DFT results

formula; method; bulk elastic modulus [GPa]
kesterite Ag2ZnGeS4; DFT (r2SCAN); 66